Calculated properties

Calculations on Sn2Si3C5 (space group R3m) (+2% equibiaxial strain in (10-10)) with DFT-PBEsol yield an orientationally averaged effective hole mass (harmonic average) of 0.454 mₑ, a total energy per atom referenced to zero strain of 12.45 meV/atom and a ⟨σ∥⟩ (tension positive) of 7.813 GPa.

With DFT-PBE, we obtain for a freestanding sheet of SnGeSe4 (+1.2% equibiaxial in-plane strain) an orientationally averaged effective hole mass (harmonic average) of 0.392 mₑ, a total energy per atom referenced to zero strain of 2.789 meV/atom and an average in-plane stress σ2D (+ tensile, − compressive) of 0.921 N/m.

Calculations on KNaBr2 (space group P-3m1) with DFT-PBEsol yield an orientationally averaged effective hole mass (harmonic average) of 1.084 mₑ.

With DFT-PBEsol, we obtain for Ga3Al3As2Sb4 (space group Cm) (-0.8% equibiaxial strain in (100)) an orientationally averaged effective hole mass (harmonic average) of 0.146 mₑ, a total energy per atom referenced to zero strain of 1.440 meV/atom and a ⟨σ∥⟩ (tension positive) of -0.998 GPa.

Calculations on SnGeSi2O8 (space group P1) (under uniaxial strain of +1.5% in the [001] direction, other dimensions fixed) with DFT-r2SCAN (remark: doubtful) yield an orientationally averaged effective hole mass (harmonic average) of 6.290 mₑ.

Calculations on KLaSn2O6 (space group Pmm2) with DFT-PBE (remark: doubtful) yield an orientationally averaged effective hole mass (harmonic average) of 2.034 mₑ.

Calculations on yttrium tantalate (space group P4/nbm) with DFT-PBEsol (remark: doubtful) yield an orientationally averaged effective hole mass (harmonic average) of 3.470 mₑ.

With DFT-PBEsol, we obtain for CaBaHf2O6 (space group Amm2) (constrained to the CaPbHf2O6 lattice) (remark: doubtful) an orientationally averaged effective hole mass (harmonic average) of 1.443 mₑ.

With DFT-PBE, we obtain for Sc2GaAl3N6 (space group Cm) (+2% equibiaxial strain in (100)) an orientationally averaged effective hole mass (harmonic average) of 0.351 mₑ, a total energy per atom referenced to zero strain of 11.80 meV/atom and a ⟨σ∥⟩ (tension positive) of 9.513 GPa.

Calculations on Li2FeO3 (space group Cmc2_1) (+1% equibiaxial strain in (100)) with DFT-PBEsol (remark: doubtful) yield an orientationally averaged effective hole mass (harmonic average) of 3.673 mₑ.

With r2SCAN+rVV10, we obtain for Mg2YVO6 (space group Cc) an orientationally averaged effective hole mass (harmonic average) of 5.332 mₑ.

Calculations on GaAl3N4 (space group P-43m) (+1.6% biaxial strain in the (001) plane) with DFT-r2SCAN yield an orientationally averaged effective hole mass (harmonic average) of 0.623 mₑ.